Calculated properties

[r2SCAN] Pd2Au3Bi4 (space group C2/m): real permittivity ε′ at 633 nm = -4.4, absorptive part ε_2 of the complex permittivity for 633 nm light = 23
[r2SCAN] BaSc2O(BO3)2 (space group R32): bulk-to-shear modulus ratio = 4.53, longitudinal speed of sound = 5.78 km/s, v_t = 2.39 km/s, Debye velocity = 2.70 km/s, θ_Debye = 308 K, minimum lattice contribution to the thermal conductivity = 0.86 W m-1 K-1